DFT results

Formula	Symmetry	Functional	Remark	Highest-frequency Γ mode without LO–TO splitting [cm⁻¹]
PbCd<sub>4</sub>Se<sub>5</sub>	Imm2, no. 44	PET-MAD-S 1.6 (machine-learned potential)	without LO-TO splitting	183
Cs2HF	R-3m	PBEsol	without LO-TO splitting	634
Al<sub>4</sub>PAs<sub>2</sub>Sb	P3m1, no. 156	PBE	without LO-TO splitting	411
TiMo<sub>2</sub>	P2<sub>1</sub>/m, no. 11	PET-OMat-S (machine-learned potential)	without LO-TO splitting	236